Computed values

At the r²SCAN level, Ni substituting Si at the Σ3 (111)[1-10] symmetric tilt GB in Fm3̄m fluorite NiSi2 (substituting on the most open Si site, one antisite atom per 0.88 nm²) (remark: not checked against measurements) shows an energy of the segregated solute minus that of the solute on a substitutional site in bulk NiSi2 of 2.26 eV.

According to PBEsol, S substituting for Si at the coincidence interface of Si-terminated NiSi2(111) with Ti-terminated TiN(111) (one solute atom per 0.88 nm², matched at 7:12 surface cells, rotated by 10.9°, TiN strained by -2.8% and -2.8%) (remark: not checked against measurements; an idealized interface, with no sites tried inside the TiN) has a ΔE_seg for the lowest-energy segregation site, bulk NiSi2 substitutional reference (negative = attractive) of -1.31 eV.

At the r²SCAN level, Sb substituting for Si at the metastable form of the coincidence interface of Si-terminated NiSi2(111) with O-terminated α-quartz SiO2(0001) (substitutional on Si (2.2 Å from the interface plane, one solute per 0.88 nm²), 7:4 commensurate cells, misorientation 19.1°, SiO2 strains 2.4% and 2.4%) (remark: not checked against measurements; an idealized interface, with no sites tried inside the SiO2; the partner has distorted; the clean interface may be only metastable) shows an energy of the segregated solute minus that of the solute on a substitutional site in bulk NiSi2 of -1.57 eV.